{"formula": "WPd9Cu2", "sg": "P4/mmm", "xc": "r2SCAN meta-GGA", "worst-axis ρ0λ [×10⁻¹⁶ Ω m²]": 13.1}
{"formula": "Li4CoCrO6", "sg": "C2", "xc": "r2SCAN+U", "m*_DOS (electrons) [mₑ]": 2.4, "Nc at 300 K [cm⁻³]": 9.1e+19, "energy offset of the next same-spin conduction band [eV]": 0.70, "absolute energy difference between the majority- and minority-spin conduction band edges [eV]": 0.50, "hole effective mass mh* [mₑ]": 2.5, "mh* (DOS) [mₑ]": 1.6}
{"formula": "Cr3H9S2O15", "sg": "P1, no. 1", "xc": "r2SCAN+U+rVV10", "n(Cr 3d) per atom summed over filled states": 4.0, "centre of gravity of the occupied Cr 3d states with respect to the top of the valence band [eV]": -2.20, "n(H 1s) per atom summed over filled states": 0.3, "centre of gravity of the occupied H 1s states with respect to the top of the valence band [eV]": -7.47, "n(S 3p) per atom summed over filled states": 1.2, "centre of gravity of the occupied S 3p states with respect to the top of the valence band [eV]": -7.46}
{"formula": "Pd5Ba4As5", "sg": "Cmcm, no. 63", "xc": "r2SCAN meta-GGA", "plasma energy ħω_p [eV]": 2.91, "root-mean-square Fermi velocity [×10⁵ m/s]": 4.63, "ρ0 × λ [×10⁻¹⁶ Ω m²]": 29.8, "ωp,min [eV]": 2.07, "plasma frequency along the direction where it is highest [eV]": 4.02, "electrical resistivity times electron mean free path (ρ·λ) for transport along the best axis [×10⁻¹⁶ Ω m²]": 16.9}